We ran ωB97X-D3(BJ) on the gas-phase protolysis WF6 + CH3OH → W(CH3O)F5 + HF and found that its length of the first reactant's tungsten–fluorine bond undergoing reaction is 1.84 angstrom, its MBO(W–F) for the reacting bond in the first reactant is 1.09, its W partial charge in the first reactant (Hirshfeld scheme) is 0.99 e, its d(H–O) of the reacting bond in the second reactant is 0.96 angstrom and its Mayer bond order of the second reactant's reacting hydrogen–oxygen bond is 0.98.
When the gas-phase reaction WOF4 + HCOOH → WO(HCOO)F3 + HF is calculated with ωB97X-D3(BJ), the length of the first reactant's tungsten–fluorine bond undergoing reaction is 1.85 angstrom, the MBO(W–F) for the reacting bond in the first reactant is 1.02, the W partial charge in the first reactant (Hirshfeld scheme) is 1.01 e, the d(H–O) of the reacting bond in the second reactant is 0.97 angstrom and the Mayer bond order of the second reactant's reacting hydrogen–oxygen bond is 0.95.
We ran ωB97X-D3(BJ) on the post-reactive complex for WF6 + AlH(CH3)2 → WHF5 + Al(CH3)2F (ligand exchange, gas phase) (calculated as a singlet) and found that its length of the W–F bond that is cleaved in the reaction is 2.08 angstrom, its Mayer bond order of the reaction's scissile W–F bond is 0.46, its length of the Al–H bond that is cleaved in the reaction is 3.85 angstrom, its Mayer bond order of the reaction's scissile Al–H bond is 0.00, its W-H bond distance (bond that forms during the reaction) is 1.67 angstrom and its W–H Mayer BO (bond made in the reaction) is 0.95.
When the gas-phase reaction WF6 + Si(OCH3)(OSiH3)3 → W(OSi(OSiH3)3)F5 + CH3F (second reactant: a molecular model of a methoxy group; surface modeled: silica) is calculated with ωB97X-D3(BJ), the length of the first reactant's tungsten–fluorine bond undergoing reaction is 1.84 angstrom, the MBO(W–F) for the reacting bond in the first reactant is 1.09, the W partial charge in the first reactant (Hirshfeld scheme) is 0.99 e, the d(C–O) of the reacting bond in the second reactant is 1.42 angstrom, the Mayer bond order of the second reactant's reacting carbon–oxygen bond is 0.87 and the Hirshfeld atomic charge q(C) in the second reactant is -0.02 e.